compound	symmetry	system	functional	remark	γ_surf [J/m²]
CdSiN₂	Pna2₁	(210)-oriented surface	r2SCAN+rVV10	may be polar	2.12
Ti5NbC3	C2/m	(11-2) surface	r2SCAN+rVV10	-	2.65
Cu₆Th₅	Cmmm	(081)-oriented surface	r2SCAN meta-GGA	-	1.27
Cu₇S₄	Pnma	(112)-oriented surface	r2SCAN meta-GGA	-	0.42
HgMgTe₂	I4̄2d	(110)-oriented surface	r2SCAN meta-GGA	-	0.25
Ca3IrO6	R-3	(11-23) surface	r2SCAN meta-GGA	may be polar	1.20
Ag₂RuSc₈	C2/m	(201̄)-oriented surface	r2SCAN meta-GGA	-	1.30
Cu₃Zr₄	I4/mmm	(112)-oriented surface	r2SCAN meta-GGA	-	1.82
AuHf	P4/nmm	(001)-oriented surface	DFT (PBEsol)	-	1.59
InCdAgSe₃	I4̄2d	(001)-oriented surface	r2SCAN+rVV10	-	0.54
YRhGe2	Cmcm	(111) surface	r2SCAN meta-GGA	-	1.18
ZnCd₂Ba₆	Fmmm	(010)-oriented surface	r2SCAN meta-GGA	-	0.26
Nb₅SiB₂	I4/mcm	(102)-oriented surface	r2SCAN meta-GGA	-	2.79
SnTi₄N₃	P6₃/mmc	(101̄1)-oriented surface	r2SCAN meta-GGA	-	1.60
Al₉Ni₂Sr	P6/mmm	(213̄1)-oriented surface, no spin	r2SCAN meta-GGA	-	1.11
Cd₃Na₁₃	Amm2	(120)-oriented surface	r2SCAN+rVV10	-	0.32
IrLaPO	P4/nmm	(103)-oriented surface	r2SCAN meta-GGA	-	0.97
ThLa₄Sb₅	I4/m	(100)-oriented surface	DFT (PBEsol)	-	0.82
RhMn₈	I4/mmm	(110)-oriented surface	r2SCAN meta-GGA	-	1.62
NbInO₃	R3̄	(0001)-oriented surface	r2SCAN meta-GGA	-	0.04
TiZr₄N₅	I4/m	(310)-oriented surface	r2SCAN meta-GGA	-	1.53
Mg2Te3O8	C2/c	(110) surface	r2SCAN meta-GGA	-	0.47
SnZnMgO₄	P4₁22	(110)-oriented surface	r2SCAN meta-GGA	-	1.36
BeMgTe₂	I4̄2d	(114)-oriented surface	r2SCAN meta-GGA	-	0.53
CsPbPS4	Pnma	(001) surface	r2SCAN+rVV10	-	0.30
AlBaGe	P6̄m2	(0001)-oriented surface	r2SCAN meta-GGA	-	0.81
Al₁₆Pt₃Sc₄	P4/mmm	(203)-oriented surface	r2SCAN meta-GGA	-	1.37
InSbSe	Pm	(001)-oriented surface	r2SCAN+rVV10	-	0.14
NbSr₂O₄	I4/mmm	(001)-oriented surface	r2SCAN meta-GGA	-	0.85
Pd₇Se₄	P2₁2₁2	(101)-oriented surface	r2SCAN meta-GGA	perhaps lowered by a distortion	0.87
PbZr₂C MAX phase	-	(101̄2)-oriented surface	r2SCAN meta-GGA	-	1.67
Bi₆O₈S	R3̄	(21̄1̄6)-oriented surface	r2SCAN meta-GGA	perhaps lowered by a distortion	0.28